DFT results

When the (001) surface of CrB-type BaPb in Cmcm (9.6 Å film) is calculated with AM05, the surface energy γ is 0.57 J m⁻².
When VMoN2 (10-10) in P-3m1, #164 (film 7.2 angstroms in thickness) is calculated with DFT-PBEsol, the surface energy γ is 2.42 J m⁻².
We ran DFT-PBEsol on the (0001) surface of Ni9Al2Ge in P-3m1 (18.3 Å film) and found that its surface energy γ is 2.28 J m⁻².
When TaNbCN (11-20) in R3m, #160 (film 7.8 angstroms in thickness) is calculated with SevenNet-l3i5 (machine-learned potential), the surface energy γ is 2.24 J m⁻².
When NbWO4 (100) in I-4m2, #119 (film 8.0 angstroms in thickness) is calculated with DFT-PBE, the surface energy γ is 1.22 J m⁻².
When Ru2ZnSi (110) in P4/mmm, #123 (film 6.2 angstroms in thickness) is calculated with PET-OMat-S (machine-learned potential), the surface energy γ is 1.80 J m⁻².
We ran DFT (LDA) on K2AgTaS4 (010) in Fddd, #70 (film 16.9 angstroms in thickness) (remark: doubtful: it includes the strain energy of another functional's geometry) and found that its surface energy γ is 0.27 J m⁻².
We ran DFT (LDA) on InBP2 (11-20) in R3m, #160 (film 3.6 angstroms in thickness) (remark: doubtful: it includes the strain energy of another functional's geometry) and found that its surface energy γ is 0.34 J m⁻².
When TiVO4 (010) in Cmmm, #65 (film 6.6 angstroms in thickness) is calculated with DFT-PBE, the surface energy γ is 0.16 J m⁻².
When a (001)-oriented surface of moganite (silica) in C2/c, #15 (film 10.3 angstroms in thickness) is calculated with DFT-r2SCAN, the surface energy γ is 2.38 J m⁻². Experimentally, SiO2 (phase not stated) has a mean surface energy of 0.3 J/m².
We ran DFT-r2SCAN on LaNi2SnSi (100) in I4mm, #107 (film 8.5 angstroms in thickness) and found that its surface energy γ is 1.25 J m⁻².
When Sc3RuC4 (100) in Immm, #71 (film 4.9 angstroms in thickness) is calculated with MACE-MPA-0 (machine-learned potential), the surface energy γ is 1.79 J m⁻².
When HgCdSeTe (11-20) in R3m, #160 (film 9.1 angstroms in thickness) is calculated with DFT-PBE, the surface energy γ is 0.15 J m⁻².
When ordered CdS0.5Se0.5 (11-20) in R-3m, #166 (film 5.9 angstroms in thickness) is calculated with DFT-PBEsol (remark: doubtful: it includes the strain energy of another functional's geometry), the surface energy γ is 0.89 J m⁻².
We ran DFT-PBEsol on the (100) surface of Ti4CN in I-4m2 (4.2 Å film) and found that its surface energy γ is 2.05 J m⁻².
When the (100) surface of Nb3Ga2 in P4/mbm (10.4 Å film) is calculated with DFT-PBE, the surface energy γ is 2.47 J m⁻².
When ZrMo2N3 (010) in Cmc21, #36 (film 7.5 angstroms in thickness) is calculated with DFT-PBEsol, the surface energy γ is 1.97 J m⁻².
We ran DFT-PBEsol on α-ThSi2-type lanthanum disilicide (100) in I41/amd, #141 (film 6.4 angstroms in thickness) and found that its surface energy γ is 1.17 J m⁻².
When hexagonal close-packed rhodium (0001) (film 4.4 angstroms in thickness) is calculated with DFT (LDA) (remark: doubtful: it includes the strain energy of another functional's geometry), the surface energy γ is 2.57 J m⁻².
We ran DFT-PBEsol on the (100) surface of TiO2(B) in C2/m (11.7 Å film) and found that its surface energy γ is 0.81 J m⁻². Experimentally, TiO2 (rutile, P42/mnm) has a mean surface energy of 2.2 J/m² (anhydrous surface).
When nickel (311) (film 14.5 angstroms in thickness) is calculated with MEAM (force field), the surface energy γ is 2.01 J m⁻². Experiment gives Ni (Fm-3m) a mean surface energy of 2.28 J/m² (crystal-vapor).
When MgCdZn2O4 (010) in Amm2, #38 (film 11.8 angstroms in thickness) is calculated with DFT-PBEsol, the surface energy γ is 2.40 J m⁻².
When the (001) surface of TaNO in C2/m (6.4 Å film) is calculated with DFT-PBE (remark: doubtful: it includes the strain energy of another functional's geometry), the surface energy γ is 1.12 J m⁻².
We ran PET-MAD-S 1.6 (machine-learned potential) on double perovskite Cs2AgInF6 (110) in Fm-3m, #225 (film 6.4 angstroms in thickness) and found that its surface energy γ is 0.39 J m⁻².
When ordered Ga0.8Al0.2P (100) in Imm2, #44 (film 3.9 angstroms in thickness) is calculated with DFT-PBEsol (remark: doubtful: it includes the strain energy of another functional's geometry), the surface energy γ is 0.73 J m⁻².
When the (001) surface of TiGe2O6 in C2/c (5.2 Å film) is calculated with DFT-r2SCAN (remark: doubtful: it includes the strain energy of another functional's geometry), the surface energy γ is 1.27 J m⁻².
When ordered Ga0.4Al0.6 (010) in Immm, #71 (film 10.3 angstroms in thickness) is calculated with rSCAN (remark: doubtful: it includes the strain energy of another functional's geometry), the surface energy γ is 0.72 J m⁻².
We ran DFT-PBEsol on the (10-10) surface of GaF3 in R-3c (7.2 Å film) (remark: doubtful) and found that its surface energy γ is 0.84 J m⁻².
When In2Ga2AlSb5 (11-20) in R3m, #160 (film 4.5 angstroms in thickness) is calculated with revTPSS (remark: doubtful: it includes the strain energy of another functional's geometry), the surface energy γ is 0.36 J m⁻².
When the (010) surface of PtPdSi2 in P21/m (3.6 Å film) is calculated with rev-vdW-DF2 (remark: doubtful: it includes the strain energy of another functional's geometry), the surface energy γ is 1.38 J m⁻².
We ran DFT-PBEsol on LiAgF4 (001) in P21/c, #14 (film 8.1 angstroms in thickness) and found that its surface energy γ is 0.19 J m⁻².
We ran DFT-PBE on GaTaC2 (11-20) in R3m, #160 (film 6.9 angstroms in thickness) and found that its surface energy γ is 1.89 J m⁻².